1. monoclinic BiSe2 [#12], element: Bi: r2SCAN meta-GGA average screening contribution to the Bi 4f7/2 shift 0.29 eV